reaction Ru(chd)(CO)3* → Ru(cyclo[CH2CHCHCHCHCH])(CO)3* + H* on Ru/Si-terminated CsCl-type RuSi(110), chd: 1,3-cyclohexadiene / harmonic transition-state theory on rev-vdW-DF2 (remark: this method missed its lab check on barriers; an adsorbate's ring lies on the surface, and has nearly left its metal; the barrier may be too low, as DFT didn't follow the whole path; the barrier may be far too high, as the path may not begin at the reactant's lowest pose) / log10 of the reverse rate coefficient in s⁻¹ per surface site at 300 °C, for unit coverages of the reacting species: -3.5
the reaction Ir(EtCp)(chd)* → Ir(cyclo[CH2CHCHCHCHCH])(EtCp)* + H* on Ir(111), chd: 1,3-cyclohexadiene / harmonic transition-state theory on RPBE//rev-vdW-DF2 (remark: an adsorbate's ring lies on the surface, and has nearly left its metal) / log10 of the reverse rate coefficient in s⁻¹ per surface site at 300 °C, for unit coverages of the reacting species: -0.3
the reaction HCl* + O* → OH* + Cl* on Rh(100) / harmonic transition-state theory on optB88-vdW//rev-vdW-DF2 (remark: the same calculation in rev-vdW-DF2 missed its lab check on barriers; no saddle, as the path falls straight to the products; a reactant or product has no intact minimum) / log10 of the reverse rate coefficient in s⁻¹ per surface site at 300 °C, for unit coverages of the reacting species: -0.5
Si₂H₆* → SiH₃SiH₂* + H* on NiSi(111) (Ni/Si-terminated) with 0.6 nm⁻² of preadsorbed 1,4-diisopropyl-1,4-diazabutadiene, 1.54 nm² cell, iPr-dad: 1,4-diisopropyl-1,4-diazabutadiene / harmonic transition-state theory on r2SCAN+rVV10//rev-vdW-DF2 (remark: the same calculation in rev-vdW-DF2 missed its lab check on clean surfaces' barriers) / log10 of the reverse rate coefficient in s⁻¹ per surface site at 300 °C, for unit coverages of the reacting species: 0.2 / base-10 logarithm of the reaction probability per incident gas molecule at 300 °C, if not blocked by the layer: 0.0
surface step Si₃H₈(ads) → SiH₃SiH₂(ads) + SiH₃(ads) on Co/Si-terminated CoSi(100) with a preadsorbed acac coverage of 2.6 nm⁻², 1.56 nm² cell, acac: acetylacetonate / harmonic transition-state theory on RPBE//rev-vdW-DF2 / log10 of the reverse rate coefficient in s⁻¹ per surface site at 300 °C, for unit coverages of the reacting species: 5.5 / base-10 logarithm of the reaction probability per incident gas molecule at 300 °C, if not blocked by the layer: -14.6
cleavage of Si₃H₈* into SiH₃SiHSiH₃* + H* on a NiSi₂(111) slab terminated by Si and pre-covered by 1.7 PF₃ per nm², surface cell area 1.15 nm² / harmonic transition-state theory on RPBE//rev-vdW-DF2 (remark: an adsorbed state may be short-lived) / log10 of the reverse rate coefficient in s⁻¹ per surface site at 300 °C, for unit coverages of the reacting species: -0.5
CHNH(a) → CNH(a) + H(a) on Ti₅Si₃(0001)-Si/Ti / harmonic transition-state theory on optB88-vdW//rev-vdW-DF2 (remark: the same calculation in rev-vdW-DF2 missed its lab check on barriers; the program warned about an electronic state; an adsorbed atom has sunk below the surface; the barrier may be too low, as DFT didn't follow the whole path) / log10 of the reverse rate coefficient in s⁻¹ per surface site at 300 °C, for unit coverages of the reacting species: -4.2
dissociation step *Ru(CH₂CHCHCH₂)(CO)₂ → *Ru(CO)₂ + *CH₂CHCHCH₂ on the (0001) facet of Ru / harmonic transition-state theory on optB88-vdW//rev-vdW-DF2 (remark: the same calculation in rev-vdW-DF2 missed its lab check on barriers; a ligand is bound by another atom than usual; the saddle has no imaginary mode on a rigid slab) / log10 of the reverse rate coefficient in s⁻¹ per surface site at 300 °C, for unit coverages of the reacting species: 8.4
reaction Al(CH3)3* → Al(CH3)2* + CH3* on Al/Ni-terminated NiAl(110) precovered with 3.0 (EtCp) per nm², surface cell area 1.64 nm² / harmonic transition-state theory on rev-vdW-DF2 (remark: this method missed its lab check on clean surfaces' barriers; the saddle has no imaginary mode on a rigid slab; the layer rearranges into a higher form than its reference, and a lower one may exist) / log10 of the reverse rate coefficient in s⁻¹ per surface site at 300 °C, for unit coverages of the reacting species: 10.6
the reaction HfCpCl3* + SiCl3* → HfCpCl2* + SiCl4* on Si-terminated HfSi(210) (axes b < c < a) / harmonic transition-state theory on r2SCAN+rVV10//rev-vdW-DF2 (remark: the same calculation in rev-vdW-DF2 missed its lab check on barriers; a lower minimum than the products' lies just after the saddle) / log10 of the reverse rate coefficient in s⁻¹ per surface site at 300 °C, for unit coverages of the reacting species: 13.1
cleavage of Si₃H₈* into SiH₃SiHSiH₃* + H* on a NbSi₂(101̄2) slab terminated by Si and pre-covered by 7.8 CH₃O per nm², surface cell area 1.53 nm² / harmonic transition-state theory on r2SCAN+rVV10//rev-vdW-DF2 (remark: the same calculation in rev-vdW-DF2 missed its lab check on clean surfaces' barriers; the surface itself rearranges; the layer rearranges into a higher form than its reference, and a lower one may exist; the barrier may be too low, as DFT didn't follow the whole path) / log10 of the reverse rate coefficient in s⁻¹ per surface site at 300 °C, for unit coverages of the reacting species: 3.0
reaction Cu(P(CH3)3)(Cp)* → Cu(Cp)* + P(CH3)3* on Al/Cu-terminated θ-CuAl2(101) / harmonic transition-state theory on r2SCAN+rVV10//rev-vdW-DF2 (remark: the same calculation in rev-vdW-DF2 missed its lab check on barriers) / log10 of the reverse rate coefficient in s⁻¹ per surface site at 300 °C, for unit coverages of the reacting species: -1.4 / common logarithm of the reaction probability per molecule striking the surface from the gas at 300 °C: 0.0
the reaction MoF* → Mo* + F* on Si-terminated Mo3Si(110) precovered with 14.8 Si per nm², 1.35 nm² cell / harmonic transition-state theory on r2SCAN+rVV10//rev-vdW-DF2 (remark: the same calculation in rev-vdW-DF2 missed its lab check on clean surfaces' barriers; the surface itself rearranges; the layer rearranges into a higher form than its reference, and a lower one may exist; an adsorbed state may be short-lived; the layer has a lower arrangement that the search missed; the barrier may be too high, as the path starts above the reactants' lowest state; the saddle has no imaginary mode on a rigid slab; a lower path, on which other bonds change too, may exist) / log10 of the reverse rate coefficient in s⁻¹ per surface site at 300 °C, for unit coverages of the reacting species: 7.2
elementary step BBr₃* + * → BBr₂* + Br* on Mo(111) / harmonic transition-state theory on rev-vdW-DF2 (remark: this method missed its lab check on barriers) / log10 of the reverse rate coefficient in s⁻¹ per surface site at 300 °C, for unit coverages of the reacting species: 5.3
SiI₃CH₃* dissociation to CH₃* and SiI₃* on the silicon-terminated hexagonal MoSi₂(101̄1) surface / harmonic transition-state theory on optB88-vdW//rev-vdW-DF2 (remark: the same calculation in rev-vdW-DF2 missed its lab check on barriers; the surface itself rearranges; an adsorbate has partly split) / log10 of the reverse rate coefficient in s⁻¹ per surface site at 300 °C, for unit coverages of the reacting species: -7.7
surface reaction SiCl₃* → SiCl₂* + Cl* on nickel-terminated δ-Ni₂Si(100) (axes b < a < c) precovered with 13.4 silicon atoms/nm², surface cell area 1.05 nm² / harmonic transition-state theory on optB88-vdW//rev-vdW-DF2 (remark: the same calculation in rev-vdW-DF2 missed its lab check on clean surfaces' barriers; the surface itself rearranges; the layer rearranges into a higher form than its reference, and a lower one may exist; the barrier may be too high, as the path starts above the reactants' lowest state; the saddle has no imaginary mode on a rigid slab) / log10 of the reverse rate coefficient in s⁻¹ per surface site at 300 °C, for unit coverages of the reacting species: 1.5
elementary step BH₂F* + * → BH₂* + F* on Pt(111) / harmonic transition-state theory on rev-vdW-DF2 (remark: this method missed its lab check on barriers; only an estimate, as no saddle converged; a reactant or product has no intact minimum) / log10 of the reverse rate coefficient in s⁻¹ per surface site at 300 °C, for unit coverages of the reacting species: 13.1
the reaction WCl5* + AlH3Cl* → WHCl5* + AlH2Cl* on W(110) / harmonic transition-state theory on r2SCAN+rVV10//rev-vdW-DF2 (remark: the same calculation in rev-vdW-DF2 missed its lab check on barriers; a pose with a barely broken bond is lower; the path's real top is probably higher; only an estimate, as no saddle converged) / log10 of the reverse rate coefficient in s⁻¹ per surface site at 300 °C, for unit coverages of the reacting species: 12.6
the reaction Co(CH2CHCH2)(CO)3* + O* → Co(CH2CHCH2)(CO)2* + CO2* on Co(0001) / harmonic transition-state theory on r2SCAN+rVV10//rev-vdW-DF2 (remark: the same calculation in rev-vdW-DF2 missed its lab check on barriers; its magnetic state may differ from rev-vdW-DF2's; the saddle is only one stage's, and another may be higher; DFT didn't follow the whole path) / log10 of the reverse rate coefficient in s⁻¹ per surface site at 300 °C, for unit coverages of the reacting species: 6.5
reaction SiH2I2* → SiHI2* + H* on Si-terminated IrSi(011) (axes b < a < c) precovered with 2.5 CH2CHCH2 per nm², surface cell area 1.57 nm² / harmonic transition-state theory on r2SCAN+rVV10//rev-vdW-DF2 (remark: the same calculation in rev-vdW-DF2 missed its lab check on clean surfaces' barriers; the layer rearranges into a higher form than its reference, and a lower one may exist) / log10 of the reverse rate coefficient in s⁻¹ per surface site at 300 °C, for unit coverages of the reacting species: -7.2
cleavage of Si₃H₈* into SiH₃SiHSiH₃* + H* on a TaSi₂(101̄2) slab terminated by Si and pre-covered by 3.9 N(CH₃)₂ per nm², surface cell area 1.53 nm² / harmonic transition-state theory on rev-vdW-DF2 (remark: this method missed its lab check on clean surfaces' barriers; the surface itself rearranges; the layer rearranges into a higher form than its reference, and a lower one may exist; an adsorbed state may be short-lived; the saddle has no imaginary mode on a rigid slab; the saddle is mainly another motion than the bond's breaking) / log10 of the reverse rate coefficient in s⁻¹ per surface site at 300 °C, for unit coverages of the reacting species: -0.3
reaction (Cp)* → cyclo[CCHCHCHCH]* + H* on Si-terminated PtSi(011) (axes b < a < c) precovered with 15.8 Si per nm², surface cell area 1.58 nm² / harmonic transition-state theory on r2SCAN+rVV10//rev-vdW-DF2 (remark: the same calculation in rev-vdW-DF2 missed its lab check on clean surfaces' barriers; the surface itself rearranges; the layer rearranges into a lower form than its reference; an adsorbed state may be short-lived; the search may have missed a lower arrangement of the layer) / log10 of the reverse rate coefficient in s⁻¹ per surface site at 300 °C, for unit coverages of the reacting species: -0.4
cleavage of AlH(CH₃)₂* into Al(CH₃)₂* + H* on an Al₃Ta(110) slab terminated by Al and pre-covered by 3.6 N(CH₃)₂ per nm², surface cell area 1.4 nm² / harmonic transition-state theory on optB88-vdW//rev-vdW-DF2 (remark: the same calculation in rev-vdW-DF2 missed its lab check on clean surfaces' barriers; the layer rearranges into a higher form than its reference, and a lower one may exist) / log10 of the reverse rate coefficient in s⁻¹ per surface site at 300 °C, for unit coverages of the reacting species: 6.8
AlH(CH₃)₂* → AlH(CH₃)* + CH₃* on Al/Sc-terminated Al₃Sc(111) with 10.3 Sc/nm² preadsorbed, surface cell area 1.16 nm² / harmonic transition-state theory on r2SCAN+rVV10//rev-vdW-DF2 (remark: the same calculation in rev-vdW-DF2 missed its lab check on clean surfaces' barriers; may include the slab's own magnetism; an adsorbed state may be short-lived; the program warned about an electronic state; further bonds break past the saddle) / log10 of the reverse rate coefficient in s⁻¹ per surface site at 300 °C, for unit coverages of the reacting species: 9.0